DFT results

Compound, Symmetry, Case, Theory, Remark, Result
NbO, Pm3̄m, "cerium at the niobium position (CeNb), sublattice concentration 1/12", PET-OMat-S (machine-learned potential), -, substitution energy -0.05 eV
La₃Rh₇Au₂, C2/m, "neutral gold vacancy (VAu), 36-atom supercell", GGA-PBEsol, -, density of states within about 0.4 eV of the Fermi level 0.840 states/eV per atom
CaHfSiO₅, C2/c, -, GGA-PBEsol, -, formation energy -3.26 eV per atom
La₃ScPd₁₂, P4/mmm, "neutral palladium vacancy (VPd) (site 3 of 5), pure-element reservoirs, 32-atom supercell", MACE-MPA-0 (machine-learned potential), -, formation energy 1.35 eV
HfTi5Si4, P4/m, -, PET-MAD-S 1.6 (machine-learned potential), -, shear modulus (Hill average) 94.08 GPa; Young's modulus (Hill average) 226.2 GPa; highest zone-centre vibration of the computed cell 425.3 cm⁻¹; energy of mixing from Hf3Si2 and Ti3Si2 in the P4/mbm structure 19.57 meV/atom; Poisson's ratio (Hill average) 0.202; longitudinal speed of sound in a polycrystal 6.695 km/s
HgSb2, P-3m1, "Bi substituting for Sb, 5.56% Bi", HSE, -, density of states within about 0.4 eV of the Fermi level 0.280 states/eV per atom
PdAgZnIn, F-43m, -, vdW-DF2, -, density of states within about 0.4 eV of the Fermi level 0.301 states/eV per atom
CdS, R3m, "(112̄0) face, 8.2 Å thin film", GGA-PBEsol, -, surface energy 0.41 J/m²
Ru₅Pt₄, I4/mmm, "copper at the platinum position (CuPt), sublattice concentration 1/12", r²SCAN, -, substitution energy 0.77 eV
RhNi₃, P6₃/mmc, "(101̄0) face, 8.8 Å thin film", PBEsol+DMFT, -, largest lasting moment of a d shell in the paramagnet 0.615 μB; largest instantaneous moment of a d shell 1.257 μB; mass enhancement of the quasiparticles 2.135
KTiS₂, R3m, -, r²SCAN, -, density of states within about 0.4 eV of the Fermi level 0.640 states/eV per atom
HfSnS₃Se, Imm2, "(110) face, 15.6 Å thin film", HSE12s, -, calculated smallest direct gap 1.445 eV
LaPo, Fm3̄m, -, r2SCAN-L, -, volume 36.5 Å³ per atom
FeCo₈, I4/mmm, "(100) face, 3.7 Å thin film", r²SCAN, -, work function 4.26 eV
Ba2Mg5Ag5, Pmmm, -, GGA-PBEsol, -, density of states within about 0.4 eV of the Fermi level 0.531 states/eV per atom
Zn2Ga2Al3, C2/m, "(100) surface, 22.8 Å film", BLYP, doubtful: it includes the strain energy of another functional's geometry, surface energy 0.23 J/m²